Compound; Space group; System; Method; Remark; Result; experiment
F on O's site in amorphous In-Ga-Zn oxide (In:Ga:Zn = 3:1:2); -; at an O site originally bonded to Ga at 1.85 Å, Zn at 2.02 Å, Zn at 2.05 Å, In at 2.11 Å; DD-PBE0; "a learned potential made the glass; not checked against measurements; one site in one model"; "O vacancy filling energy relative to ½F2 (q = 0 empty, q = +1 filled, EF at the CBM, negative if exothermic) -3.65 eV; O vacancy filling energy relative to ½F2 (q = +2 empty, q = +1 filled, EF at the CBM, negative if exothermic) -3.71 eV"; -
D022 HfGa3; I4/mmm, No. 139; -; RPBE; -; "a-axis length 3.9375 angstrom; c lattice constant 9.1746 angstrom"; a = 3.881, c = 9.033 Å (D022)
gaseous Ta(tBu)Cl3; -; name: (tert-butyl)trichlorotantalum; ωB97M-V//ωB97X-D3(BJ); not checked against measurements; adiabatic ionization energy (AIE) including structural rearrangement of the cation 6.57 eV; -
the third transition state in the aqueous cleavage of the Ge-Ge bond of Ge(OH)3-GeH3 (a cluster model of germanium) by water; -; "3 further explicit waters, in pure water, associative path; at this point: 2 H transfers"; B3LYP-D4/C-PCM; -; "r(Ge–Ge_leaving) 4.111 angstrom; absolute value of the imaginary frequency 1296 cm-1"; -
neutral Cu atom interacting with a neutral Rb atom in vacuum; -; lowest electronic state found, relative to the separate atoms; scalar-relativistic LDA; not checked against measurements; "E_int at R = 1.2 Å 43.40 eV; E_int at R = 1.3 Å 27.31 eV; E_int at R = 1.4 Å 16.98 eV; E_int at R = 1.5 Å 10.34 eV; E_int at R = 1.6 Å 6.087 eV; E_int at R = 1.8 Å 1.571 eV"; -
monoclinic (P21/c) ZrO2 with Ti on 6.25% of the cation sites; -; clamped to the polar phase's (111) plane at -2% biaxial strain, in its own lowest orientation, one quasi-random Zr30Ti2O64 cell; r2SCAN+rVV10; the monoclinic phase is strongly distorted; "volume per cation site 34.55 Å^3; σin-plane, mean (+ tensile, − compressive) -2.8 GPa"; -
single Al adatom at an A-type step on Al(111) with Si in every other edge site; -; -; PBEsol; "the same calculation in r2SCAN+rVV10 missed its lab check on metal adatoms; the adatom is metastable, as it's lower once it enters or rearranges the surface; the added element's arrangement is assumed"; adsorption energy at the step foot, relative to the free atom (negative = bound) -3.619 eV; -
TiO2(110) (rutile, initially clean) following 1:2 O-to-F exchange of 3.5 O/nm²; -; reaction O(surface) + F2(g) → 2 F(surface) + 1/2 O2(g), 1.15 nm² cell; r2SCAN+rVV10; "not checked against measurements; sensitive to the slab's thickness"; average ΔE of reaction over the coverage range from zero to the present coverage -4.90 eV; -
CH3-functionalized α-cristobalite SiO2(101) with 4.9 Si–CH3 sites/nm²; -; "O atom (in O2; bonded to O, and to Si of the surface) of reacted O2 (turned into CH3O2 (with CH3 from the slab, on Si)), coverage 0.61 per nm²"; r2SCAN on r2SCAN+rVV10 geometries; other products may be lower; "ground-state q_Bader(O) -0.84 e; Bader charge of O with the core hole (hole charge included) -0.47 e; extra electrons in the adsorbate's Bader volumes with the core hole relative to the ground state (overestimate of charge transfer) 0.37"; -
interfacial Si in the Rh(111)/bcc-Ta(110) coincidence-lattice supercell; -; one solute atom per 0.75 nm², matched at 6:5 surface cells, rotated by 19.5°, Ta strained by -0.4% and -2.4%; r2SCAN; "not checked against measurements; an idealized interface, with no sites tried inside the Ta; the host has moments that may be an artifact; the conductor would break within itself first"; ΔE_seg^s, bulk Rh substitutional site → Rh fracture surface (negative if segregation is favored) -0.52 eV; -
Cu (111), bare; -; "reaction RuO4 → RuO3* + O* at a full inhibitor layer of 1,3-dimethylimidazol-2-ylidene (bound by IMe → C5H7N2* + ½ H2; 3.4 per nm²), 1.48 nm² cell, gas at 10 Pa"; transition-state theory on rev-vdW-DF2//r2SCAN+rVV10; "not checked against measurements; the inhibitors move aside, over an unknown barrier; the product can fall back, so it assumes a further step that takes 1 s; with estimated vibrations"; "common logarithm of the net per-site reaction rate in s⁻¹ at 150 °C, competition from other reactions ignored -3.7; common logarithm of the net per-site reaction rate in s⁻¹ at 250 °C, competition from other reactions ignored -2.8; common logarithm of the net per-site reaction rate in s⁻¹ at 350 °C, competition from other reactions ignored -2.3"; -
β-Si3N4(0001) with a mixed termination of 6.0 NH and 6.0 F per nm²; -; etch step (*N)2(*NH)SiF + HF(g) + H2O(g) → (*N)2SiF2···*NH2 + H2O(g) (HF adding across the Si-N back bond (to *NH), with H2O as the proton's relay), 1.50 nm² cell; RPBE//r2SCAN+rVV10; not checked against measurements; "total binding energy of the two coadsorbed reactants relative to the free molecules and surface (negative if bound) -0.34 eV; energy of the separated products relative to the separated reactants 0.77 eV; energy of reaction from infinitely separated reactants to surface-bound products prior to desorption 0.96 eV; desorption energy E_des of the volatile product -0.19 eV"; -
polar orthorhombic (Pca21) Hf0.5Zr0.5O2 with Mg on 3.12% of the cation sites and compensating vacancies on 1.56% of the O sites; -; clamped to the polar phase's (001) plane at -3% biaxial strain, in its own lowest orientation, one quasi-random Zr16Hf15MgO63 cell; r2SCAN+rVV10; -; "volume per cation site 32.93 Å^3; σin-plane, mean (+ tensile, − compressive) -5.6 GPa"; -
NMe3 adsorbed on W(110), with half a layer of O in threefold hollows (2×1); -; coverage 0.88 per nm², intact; r2SCAN+rVV10; -; "Bader charge on the adsorbate (net, positive for electron loss) 0.12 e; work function shift upon adsorption -0.94 eV"; -
bare (110)-oriented molybdenum surface; -; "C atom (in C2H5; bonded to 3 H and C, and to Mo of the surface) of reacted EtI (split into C2H5 (on Mo) and I (on Mo)), coverage 0.89 per nm²"; r2SCAN ΔSCF on r2SCAN+rVV10 geometries; "not checked against measurements; other products may be lower"; "core-level C 1s binding-energy shift (relative to C bonded to 3 H and C in gaseous EtI, after adding the adsorbate-free surface's work function) -1.25 eV; initial-state part of the C 1s shift (relative to C bonded to 3 H and C in gaseous EtI, after adding the adsorbate-free surface's work function) 1.67 eV; final-state (screening) part of the C 1s shift (relative to C bonded to 3 H and C in gaseous EtI, after adding the adsorbate-free surface's work function) -2.92 eV"; -
amorphous InGaZnO4 quenched at 270 K/ps; -; "In atom (bonded to 6 O; 2.73 Å from the defect) at interstitial H (charge -1; as H on metal; nearest metals Ga at 1.7 Å, In at 2.0 Å, In at 2.7 Å, Ga at 3.1 Å and Ga at 3.1 Å)"; r2SCAN; "not checked against measurements; a learned potential made the glass; usually not the lowest form at this charge; without the cell's charged background, about 0.2 eV higher per unit of positive charge; with the core hole its sign may differ"; "initial-state contribution to the In 1s binding energy shift from the average over In atoms in the defect-free film -0.40 eV; In 1s binding energy shift without final-state effects, relative to the same atom in the absence of the defect 0.06 eV"; -
gaseous tBuSH; -; name: tert-butanethiol; ωB97M-V//ωB97X-D3(BJ); -; "S 3p character of the orbital vacated on vertical ionization 92 %; C 2p character of the orbital vacated on vertical ionization 5 %; root-mean-square radius of the orbital emptied on vertical ionisation 1.5 angstrom"; -
CH2NH2 adsorbed on Rh(111); -; -; rev-vdW-DF2; -; "Bader charge on the adsorbate (net) 0.06 e; adsorption-induced work function shift Δφ for a surface area of 1.01 nm² per adsorbate -0.93 eV; highest harmonic wavenumber of the adsorbate 3426 cm-1"; -
surface reaction Ru(C2H5)* + O* ⟶ Ru(C2H4)* + OH* on the Ru(0001) slab; -; -; rev-vdW-DF2; this method puts whole depositions too far uphill; reaction energy with each species adsorbed separately 0.38 eV; -
amorphous GaZnO_x (Ga/Zn = 1/1); -; "Ga atom (bonded to 4 O; 3.79 Å from the defect) at an O vacancy (charge 0; the missing O was bonded to 2 Ga and 1 Zn; nearest metals Zn at 1.6 Å, Ga at 1.6 Å, Ga at 2.7 Å, Zn at 3.7 Å and Ga at 3.7 Å)"; r2SCAN; "such values missed their lab check; a learned potential made the glass"; "gallium-71 quadrupolar coupling C_Q 12.5 MHz; EFG asymmetry parameter η 0.54"; -
Si(110) covered with hydrogen except at the reacting site; -; band of the scissor of SiH2 bonded to C and Si (one mode per cell) at the reacting site after the step SiH3CH3(g) → SiH2CH3* + H* (at two bonded surface atoms (bare Si and bare Si)), 1.3 nm² cell; PBEsol; "not checked against measurements; the product may have lower forms"; IR intensity per cell with the field normal to the surface 1.2 km/mol; -
aqueous-phase silicon–nitrogen bond scission by HF with H3O⁺ participation in silicon oxynitride modeled as the Si(OSiH3)2(OH)-NHSiH3 cluster; -; 3 further explicit waters, etchant at 1 mol/L, its parts already together, associative path; ωB97M-V/SMD//B3LYP-D4; "this method missed its lab check; the change with temperature is unreliable; ωB97M-V's Si-N barriers are far below those from measured etch rates"; "overall free-energy barrier ΔG‡ (80 °C, largest climb from the reactants or any earlier minimum) 38.4 kJ mol⁻¹; decadic logarithm of the Eyring–Polanyi rate per bond in s⁻¹ at 80 °C with the pre-formed etchant complex at 1 mol dm⁻³ 7.2"; -
alpha-Al2O3; -; Rh_Al, net spin 1 μB at charge -3 and 0 μB at charge -4; HSE06; "one charge is never the lowest (negative U); an unsure charge correction; such values missed their lab check"; "structural relaxation energy of the q = -3 state from the atomic positions of the q = -4 state 1.71 eV; dimensionless Huang–Rhys coupling constant S for the defect relaxing in charge state -3 from its charge -4 geometry 56; effective phonon energy ħΩ in charge state -3, along the -3/-4 configuration coordinate 25 meV; structural relaxation energy of the q = -4 state from the atomic positions of the q = -3 state 1.71 eV; dimensionless Huang–Rhys coupling constant S for the defect relaxing in charge state -4 from its charge -3 geometry 48; effective phonon energy ħΩ in charge state -4, along the -3/-4 configuration coordinate 30 meV"; -
an O vacancy with added 2 F near the interface of amorphous HfO2 on amorphous InGaZnO4; -; 0.0 Å into the amorphous HfO2 from interface 1; HSE06; one site in one model; net spin moment of the cell at charge 0 0.00 Bohr magnetons; -
gas-phase dissociative ionization e⁻ + SiCl2(OtBu) → SiCl(OtBu) + Cl⁺ + 2 e⁻; -; -; ωB97M-V//ωB97X-D3(BJ); not checked against measurements; 0 K thermochemical limit for the reaction 15.60 eV; -
Ta3B2; P4/mbm, No. 127; -; r2SCAN; not checked against measurements; "(ħω_p,a)² 18.7 eV²; ħ²ω_p² (Drude, E ∥ c) 30.8 eV²"; -
gas-phase reaction SnEtCl3 → SnHCl3 + C2H4; -; -; transition-state theory on PBE0-D3(BJ); not checked against measurements; "common logarithm of the unimolecular rate coefficient in the high-pressure limit (s⁻¹), 200 °C -21.9; common logarithm of the unimolecular rate coefficient in the high-pressure limit (s⁻¹), 300 °C -15.8; common logarithm of the unimolecular rate coefficient in the high-pressure limit (s⁻¹), 400 °C -11.5"; -
ferroelectric Pca2_1 Hf0.5Zr0.5O2(111) film sandwiched between Ru(0001) electrodes under short-circuit conditions; -; 6 cation planes thick, ordered alloy, hcp Ru strained to fit the film, abrupt single-domain model, polarization counted from cubic fluorite, with 1/2 O added for each outermost cation at its top interface, polarized toward the top interface; RPBE on r2SCAN+rVV10 geometries; not checked against measurements; out-of-plane electric field in the film (negative when opposite to the polarization) 3.4 MV/cm; -
neutral N atom interacting with a neutral Ga atom in vacuum; -; lowest electronic state found, classical scattering by the repulsive part of the potential, by centre-of-mass energy; scalar-relativistic r2SCAN; not checked against measurements; "diffusion cross section at 100 eV 2.19 Å²; diffusion cross section at 300 eV 1.23 Å²; diffusion cross section at 1000 eV 0.590 Å²; diffusion cross section at 3000 eV 0.258 Å²"; -
gas-phase reaction Te(SiH3)Cl → TeCl + SiH3; -; -; a collision-limit estimate on r2SCAN-D4//PBE0-D3(BJ); "not checked against measurements; spin-orbit coupling is treated only roughly"; "log10 of an upper bound on the high-pressure rate constant in s⁻¹ at 200 °C -8.5; log10 of an upper bound on the high-pressure rate constant in s⁻¹ at 300 °C -4.0; log10 of an upper bound on the high-pressure rate constant in s⁻¹ at 400 °C -0.9"; -
Mg-Si co-doped wurtzite AlN with 16.7% Mg and 16.7% Si on the cation sites; -; (0001) film at -3% biaxial strain, one quasi-random Al32Mg8Si8N48 cell, single domain; LDA; the same calculation in r2SCAN+rVV10 missed its lab check; effective thin-film piezoelectric coefficient d33,f (substrate-clamped, along the surface normal) 2.50 pm/V; -
electron-impact ion-pair formation from gas-phase CCl2 giving CCl⁺ and Cl⁻; -; -; r2SCAN-D4//ωB97X-D3(BJ); not checked against measurements; 0 K thermochemical limit for the reaction 8.88 eV; -